Simulation summary

DFT (r2SCAN) run on an O vacancy in amorphous In-Ga-Zn oxide (In:Ga:Zn = 2:1:2), 27 sampled sites that can trap electrons, Fermi level at the conduction band minimum (remark: a learned potential made the glass; not checked against measurements) finished: percentage of sites with q = 0 as the lowest-energy charge state = 11 %